Calculated properties

When Ni migration by the vacancy mechanism in CaF2 in Fm-3m (path: the lowest for long-range travel, on Ca's site, paired with a vacancy of Ca, charge -2) is calculated with DFT-PBEsol (remark: a rival form or path lies close; the supercell may bias an open shell's anisotropy; not checked against measurements), the slope of the migration barrier with tensile biaxial strain in the (001) plane (minimum over orientations) is -161 meV/%, the slope of the migration barrier with tensile biaxial strain in the (001) plane (maximum over orientations) is -4 meV/%, the slope of the migration barrier with tensile strain under uniaxial stress along [110] (minimum over orientations) is -77 meV/% and the slope of the migration barrier with tensile strain under uniaxial stress along [110] (maximum over orientations) is 75 meV/%.